Computed values

A Ta-for-Ti substitution in Ti<sub>2</sub>RuAu [P4/mmm] (1 in every 16 substituted) was studied in r2SCAN meta-GGA, where its ΔE<sub>sub</sub> equals 0.64 eV.

A Pd-for-Sn substitution in cubic tin dioxide [Pa-3] (1 in every 8 substituted) was studied in r2SCAN meta-GGA (remark: doubtful), where its ΔE<sub>sub</sub> equals 4.33 eV.

Pb substituting for In (site 3 of 3) in In6AlPSb6 [P1] (1 in 12) was studied in DFT (PBEsol) (remark: doubtful), where its ΔE<sub>sub</sub> equals 0.88 eV.

Within HSE06 hybrid DFT, an As-for-S substitution (next to 4 Mg) in Mg<sub>3</sub>Cd<sub>3</sub>S<sub>2</sub>Se<sub>4</sub> [P3m1] (1 in every 8 substituted) (remark: doubtful: it includes the strain energy of another functional's geometry) is found to have a ΔE<sub>sub</sub> of 3.22 eV.

Within GAM, Li substituting for Si (site 1 of 3) in 6H-SiC [P63mc] (1 in 24) (remark: doubtful) is found to have a ΔE<sub>sub</sub> of 5.18 eV.

A Mn-for-Ti substitution (site 2 of 2) in Ni3Ti-type TiPd<sub>3</sub> (1 in every 12 substituted) was studied in DFT (PBEsol), where its ΔE<sub>sub</sub> equals 1.38 eV.

Within r2SCAN+rVV10, a Fe-for-Nb substitution in Nb<sub>2</sub>AlC MAX phase [P6<sub>3</sub>/mmc] (1 in every 16 substituted) is found to have a ΔE<sub>sub</sub> of 2.10 eV.

A Pb-for-Hg substitution in hexagonal mercuric oxide (1 in every 12 substituted) was studied in DFT-LDA (remark: doubtful: it includes the strain energy of another functional's geometry), where its ΔE<sub>sub</sub> equals -1.46 eV.

Within r2SCAN+SOC, a W-for-vanadium substitution in Ti<sub>2</sub>V<sub>2</sub>GeSi [P4mm] (1 in every 8 substituted) (remark: doubtful: it includes the strain energy of another functional's geometry) is found to have a ΔE<sub>sub</sub> of 0.62 eV.

Within r2SCAN meta-GGA, a Li-for-Ti substitution in ZrTiSe<sub>4</sub> [P2/m] (1 in every 4 substituted) (remark: doubtful: it includes the strain energy of another functional's geometry) is found to have a ΔE<sub>sub</sub> of 3.62 eV.

An In-for-Sn substitution (11-fold site) in LaRhSn<sub>5</sub> [P4/mmm] (1 in every 20 substituted) was studied in DFT (PBEsol), where its ΔE<sub>sub</sub> equals -0.12 eV.

Within DFT (PBEsol), a Zn-for-W substitution in ditungsten boride [I4/mcm] (1 in every 16 substituted) is found to have a ΔE<sub>sub</sub> of 1.40 eV.

Within MS0, In substituting for Zn (site 2 of 2) in MgZnO2 [C222] (1 in 12) (remark: doubtful: it includes the strain energy of another functional's geometry) is found to have a ΔE<sub>sub</sub> of 1.27 eV.

Within DFT-LDA, a S-for-O substitution (site 4 of 11) in Bi<sub>4</sub>Ta<sub>2</sub>O<sub>11</sub> [P-1] (1 in every 22 substituted) (remark: doubtful: it includes the strain energy of another functional's geometry) is found to have a ΔE<sub>sub</sub> of 2.97 eV.

Sc substituting for Pd in L12 PdCu3 [Pm-3m] (1 in 8) was studied in r2SCAN meta-GGA, where its ΔE<sub>sub</sub> equals 0.01 eV.

An O-for-N substitution in pyrite-type palladium pernitride (1 in every 32 substituted) was studied in r2SCAN+D3(BJ)-ATM (remark: doubtful: it includes the strain energy of another functional's geometry), where its ΔE<sub>sub</sub> equals -0.61 eV.